First-principles data

With r2SCAN+rVV10, we obtain for a gain peak (mostly the N-H stretch of hydrogen-bonded NH bonded to two Si) in the infrared difference spectrum (after less before, reacting groups only, field normal to the surface, 20 cm-1 line width) of the step N-HfCl3* + NH3 → N-HfCl2(NH2)* + HCl (earlier: HfCl4 binds at N-H and loses Cl as HCl) on β-Si3N4(0001) with 6.0 NH2 and 6.0 NH per nm² (1.5 nm² cell) (remark: such values missed their lab check in r2SCAN+rVV10; the product may have lower forms) a vibrational frequency in the harmonic approximation of 3103 cm-1.
With PBEsol at r2SCAN's lattice, we obtain for C on O's site next to interstitial Li in α-quartz SiO2 (P3221) (charge -1, C1 symmetry, local vibrational mode: the only one, in a phonon gap) (remark: its lab check passed, but had no case like this) a vibrational frequency in the harmonic approximation of 1010 cm-1.
Calculations on the band of the bend of SiH bonded to three Si (2 modes per cell) at the reacting site after the step AsH3(g) → AsH2* + H* (at the two atoms of one dimer (bare Si and bare Si)) on pristine Si(001)(2×1) (2.4 nm² cell) with r2SCAN+rVV10 (remark: the product may have lower forms) yield an intensity-weighted centroid of the harmonic frequencies of 622 cm-1 and a harmonic wavenumber with deuterium substituted for hydrogen of 459 cm-1.
With r2SCAN+rVV10, we obtain for a gain peak (mostly the N-C stretch of CH2 bonded to C and N) in the infrared difference spectrum (after less before, reacting groups only, field normal to the surface, 20 cm-1 line width) of the step Ge-H* + Hf(NEtMe)4 → Ge-Hf(NEtMe)3* + HNEtMe on H/Ge(100)-(2×1) at 1 ML coverage (one H on each dimerized Ge) (1.3 nm² cell) (remark: the product may have lower forms) a vibrational frequency in the harmonic approximation of 1175 cm-1.
With RPBE at r2SCAN's lattice, we obtain for interstitial H next to Mg replacing Si in 4H-SiC (4H polytype, charge -1, Cs symmetry, local vibrational mode: the 3rd highest of 3, a bend or wag of H across its bond to C, in a phonon gap) (remark: its lab check passed, but had no case like this) a vibrational frequency in the harmonic approximation of 702 cm-1.
With ωB97X-D3(BJ), we obtain for gaseous SnH3 (name: tin trihydride) a harmonic wavenumber of normal mode 1 of 6 in order of increasing frequency of 666 cm-1, a harmonic wavenumber of normal mode 2 of 6 in order of increasing frequency of 721 cm-1, a harmonic wavenumber of normal mode 3 of 6 in order of increasing frequency of 722 cm-1, a harmonic wavenumber of normal mode 4 of 6 in order of increasing frequency of 1921 cm-1, a harmonic wavenumber of normal mode 5 of 6 in order of increasing frequency of 1945 cm-1 and a harmonic wavenumber of normal mode 6 of 6 in order of increasing frequency of 1945 cm-1.
Calculations on S replacing O next to Be replacing Ga in β-Ga2O3 (charge +3, at a 6-fold site of Ga and a 4-fold site of O, C1 but nearly Cs symmetry, local vibrational mode: the 3rd highest of 3) with RPBE at r2SCAN's lattice (remark: its lab check passed, but had no case like this; the structure may be metastable in r2SCAN; may lie within the host's longitudinal optical band) yield a vibrational frequency in the harmonic approximation of 853 cm-1.
With HSE06 at r2SCAN's lattice, we obtain for interstitial H next to Ca replacing Al in α-Al2O3 (charge +1, C1 symmetry, local vibrational mode: the highest of 3, mainly a stretch of O-H) (remark: rough, as the stretch pulls hard on its neighbours) a vibrational frequency in the harmonic approximation of 3256 cm-1.
Calculations on interstitial H next to Sn replacing Ga in zincblende GaAs (charge 0, C3v symmetry, local vibrational mode: the 2nd highest of 2, a bend or wag of H across its bond to Sn, 2-fold degenerate) with RPBE at r2SCAN's lattice yield a harmonic vibrational frequency (64-site supercell, single k-point) of 709 cm-1.
With r2SCAN+rVV10, we obtain for the band of the bend of OH bonded to two Hf (the highest in wavenumber of 4 such; one mode per cell) at the reacting site before the step (O)2HfCl2* + H2O → (O)2HfCl(OH)* + HCl (earlier: HfCl4 binds at O-H and loses Cl as HCl, then the grafted group loses Cl as HCl to another O-H) on hydroxylated monoclinic HfO2(-111) slab carrying 2.3 bridging and 2.3 terminal OH groups per square nanometer (1.3 nm² cell) (remark: such values missed their lab check in r2SCAN+rVV10) a vibrational frequency in the harmonic approximation of 1050 cm-1 and a harmonic wavenumber with deuterium substituted for hydrogen of 763 cm-1.
Calculations on interstitial H in cubic diamond (C) (charge -1, D3d symmetry, local vibrational mode: the highest of 2) with PBEsol at r2SCAN's lattice (remark: rough, as the stretch pulls hard on its neighbours) yield a vibrational frequency in the harmonic approximation of 2496 cm-1.
Calculations on interstitial H next to a vacancy on the O sublattice in rhombohedral perovskite AlLaO3 (charge +1, C2 symmetry, local vibrational mode: the highest of 3) with PBEsol at r2SCAN's lattice (remark: the H fills the vacancy; rough, as the stretch pulls hard on its neighbours) yield a harmonic vibrational frequency (80-site supercell, single k-point) of 1146 cm-1.